First-principles data

## fluorite-type nickel disilicide(111) surface, ISPIN = 1
PBEsol results
surface energy: 1.23 J/m²

## ZnCN2 [P42/mmc], (102) surface
r2SCAN results
surface energy: 0.48 J/m²